How well do first-principles methods describe dolomite-type BaSn(BO3)2?

Static dielectric constant. Calculations give 10.2 with r2SCAN+rVV10, 9.9 with r2SCANh, 10.98 with PBEsol and 10.13 with r2SCAN. Experiment gives 8.5 (ceramic, commercial LTCC product).

Lattice thermal conductivity at 300 K. Calculations give 4.62 W/(m K) with Boltzmann equation in the hybrid HSE06, 4.3 W/(m K) with r2SCAN, 4.61 W/(m K) with Boltzmann equation in the hybrid HSE06, by the Boltzmann equation in HSE06 and 3.2 W/(m K) with Boltzmann equation in PET-OMat (on a structure that the potential relaxed and DFT didn't), by the Boltzmann equation in a learned potential. Experiment gives 5.3 W/(m K) (thermal conductivity, dolomite type, ceramic) and 5.4 W/(m K) (thermal conductivity, commercial low-temperature co-fired ceramic).

Thermal expansion at 300 K. Calculations give 3.2 10⁻⁶/K with r2SCAN, fully quasi-harmonic and 3.2 10⁻⁶/K with r2SCAN, quasi-harmonic to first order. In the lab it is 5.4 10⁻⁶/K (low-temperature cofired ceramic).